Crystal  Symmetry  Case  Functional  Frequency at 50% cumulative lattice thermal conductivity for 100 nm grains [cm⁻¹]  Frequency at 90% cumulative lattice thermal conductivity for 100 nm grains [cm⁻¹]
hexagonal Sr3Ca3As4P2  P-62m, #189  at 300 K  r²SCAN+rVV10  62  127